Simulation summary

pyridine adsorbed on Si0.5Ge0.5(100)-(2×1), with one H on each dimer atom, coverage 0.82 per nm², intact; r2SCAN+rVV10 (remark: not checked against measurements; one random arrangement of the alloy); adsorption energy (negative if bound) -0.32 eV
dissociation of gaseous SnH3Br⁺ into SnH3 and Br⁺; ωB97M-V//ωB97X-D3(BJ) (remark: not checked against measurements); dissociation energy at 0 K 5.08 eV
O-bound H⁺ at the 180° DW on (010) in o-ZrO2 (Pca2_1), tetragonal order retained and polar layers in registry across the DW, defect charge +1, site (0.25, 0.75, 0.25) of the nonpolar reference cell, O site coordination 3, 1 defect/54 Å² of DW; LDA on r2SCAN+rVV10 geometries (remark: not checked against measurements; the proton changes its anion as the wall passes; uncorrected for its images' field, which can attract the wall); size of its energy difference between the two domains 0.008 eV
periclase (MgO), H_i center, in the q = +1 charge state; PBEsol; distance from H to O (the nearest O) 1.00 Å; stretching force constant between H and O (the nearest O) 37.0 eV/Å²; distance from H to Mg (the 3 nearest Mg) 1.93 Å; stretching force constant between H and Mg (the 3 nearest Mg) 3.9 eV/Å²; distance from H to O (the 2nd to 4th nearest O) 2.16 Å; stretching force constant between H and O (the 2nd to 4th nearest O) -1.0 eV/Å²
Mo on Hf's site in free-standing monolayer 1T-HfSe2; HSE06; most stable charge with Fermi level in mid gap -1 e; highest stable charge 0.00 e; lowest stable charge -1 e
amorphous Ta2O5 with 4.7 OH per 100 Å² of surface, reaction O-H* + Hf(OiPr)4 → O-Hf(OiPr)3* + iPrOH (Hf(OiPr)4 = tetraisopropoxohafnium), supercell area 1.27 nm², p_gas = 10 Pa; transition-state theory on r2SCAN+rVV10 (remark: this method missed its lab check on sticking probabilities; an upper limit; no saddle was found; one patch of a glass that a learned potential made; the path is probably at a poor site; the slab has a lower form); log10 of the reaction probability per collision (250 °C) 0.0
Ir (#225), migration of the Cl interstitial; PBEsol on rescaled r2SCAN geometries (remark: not checked against measurements; the small cell strains the interstitial, raising its energy; the small cell strains the saddle, raising its energy); migration barrier for diffusion in three dimensions (without zero-point energy) 1.99 eV; migration barrier for diffusion in three dimensions (with zero-point energy from r2SCAN) 1.96 eV
In-Ga-O in the amorphous phase (In:Ga at. ratio 1:5), Ga atom (bonded to 5 O; to 4 O without the defect; 3.30 Å from the defect) at an O vacancy holding one H (charge -1; as H on metal; the missing O was bonded to 3 Ga; nearest metals Ga at 1.8 Å, Ga at 1.9 Å, Ga at 2.2 Å, Ga at 3.3 Å and Ga at 3.9 Å); r2SCAN (remark: not checked against measurements; a learned potential made the glass; metals trap two of the electrons, and in HSE06 such forms are almost never as stable as charge +1; without the cell's charged background, about 0.2 eV higher per unit of positive charge; with the core hole its sign may differ); initial-state Ga 1s binding-energy shift (relative to its element's mean in the defect-free film) 0.01 eV; initial-state Ga 1s binding-energy shift (relative to the same atom without the defect) -0.34 eV